compound  space group  case  observed  method  remark  result
orthorhombic CoSb2  -  (010) plane strained biaxially by -2%  unstrained CoSb2 (P21/c): density 8.34 g/cm³ (300 K)  DFT-PBEsol  -  unit-cell edge length a 5.435 angstrom; unit-cell parameter b 6.384 angstrom; c-axis length 3.279 angstrom; crystal density 8.828 g/cm³; average nearest-neighbor distance ⟨d_NN⟩ 2.495 angstrom; minimum first-shell distance around Co 2.495 angstrom
Suzuki-type MgLi6Cl8  Fm-3m, cubic  -  -  DFT-PBEsol  -  unit-cell edge length a 10.17 angstrom; crystal density 2.207 g/cm³; average nearest-neighbor distance ⟨d_NN⟩ 2.512 angstrom
R8 Ge  R-3, rhombohedral  (0001) plane strained biaxially by +3%  unstrained Ge (diamond, Fd-3m): density 5.35 g/cm³ (293 K)  DFT-PBE  -  unit-cell edge length a 10.32 angstrom; c-axis length 5.866 angstrom; crystal density 5.348 g/cm³; average nearest-neighbor distance ⟨d_NN⟩ 2.537 angstrom; minimum first-shell distance around Ge 2.521 angstrom; longest center-to-vertex distance in the Ge coordination polyhedron 2.588 angstrom
rhombohedral NbTaLi2O6  R-3, rhombohedral  +1.6% biaxial (0001) strain at constant perpendicular cell length  -  DFT-PBEsol  -  average nearest-neighbor distance ⟨d_NN⟩ 2.002 angstrom; minimum first-shell distance around Li 2.048 angstrom; longest center-to-vertex distance in the Li coordination polyhedron 2.048 angstrom
corundum-type Rh2O3  -  (0001) plane strained biaxially by -0.8%  unstrained Rh2O3 (III, Pbca): band gap 1.2 eV  DFT-PBE  -  calculated E_g^dir 0.871 eV
cubic Ni2CuO4  Fd-3m, cubic  -  -  WC  -  maximum site-projected spin moment 0.351 μB
ScBAlN3  P3m1  -  -  PBE0  -  calculated E_g 2.19 eV
AgCu5Sn2  Pm  -  -  DFT (LDA)  doubtful  density of electronic states g(E) within roughly 0.2 eV on either side of the Fermi level 0.278 states/eV per atom
rhombohedral Mn3NiLi2O8  R-3m, rhombohedral  +1% biaxial (0001) strain at constant perpendicular cell length  -  LDA+U  not the ground state; doubtful: it includes the strain energy of another functional's geometry  strain energy 9.325 meV/atom
rhombohedral ordered InP0.8As0.2  R3m, rhombohedral  (0001) plane strained biaxially by +3%  -  MACE-MPA-0 (machine-learned potential)  -  strain energy 18.37 meV/atom; mean in-plane stress σ_∥ (positive = tensile) 3.457 GPa
B2 FeCo  Pm-3m, cubic  (001) plane strained biaxially by -1%  unstrained FeCo (CuZn type, Pm-3m): saturation moment per atom 2.35 μB (0 K, ordered state)  DFT-PBE  -  net magnetic moment μ 2.22 μB/atom
tetragonal Li8O3S  P-42m, tetragonal  -  -  MACE-MPA-0 (machine-learned potential)  -  formation energy per atom -1.48 eV atom⁻¹
PbSnTe2  P4/mmm  -  -  PW91  -  G_VRH 26.17 GPa; aggregate Young's modulus Y (VRH) 64.71 GPa; c11 74.34 GPa; c12 43.47 GPa; c13 4.92 GPa; c33 113.1 GPa
trigonal V2W2S7Te  P3m1, trigonal  -  -  PBE+D3(BJ)  -  net magnetic moment μ 0.13 μB/atom
tetragonal Ga2InP2Sb  I-4m2, tetragonal  using the InGa2As2Sb cell parameters  -  DFT-PBEsol  without LO-TO splitting  ω_max(Γ) 302 1/cm
PbZnTe2  R-3m  -  -  DFT-PBE  -  density of electronic states g(E) within roughly 0.2 eV on either side of the Fermi level 0.196 states/eV per atom; mean magnitude of the group velocity on the Fermi surface 6.034 10⁵ m/s